Formula & Case & Functional & Remark & Electronic energy of the quartet relative to the doublet [eV] & Electronic energy of the sextet relative to the doublet [eV] \\
\hline
gaseous Mn(CF3)(CO)4⁺ & doublet, cation of: tetracarbonyl(trifluoromethyl)manganese & r²SCAN-D4//ωB97X-D3(BJ) & a ground state's spin is unsure & 0.53 & 1.22 \\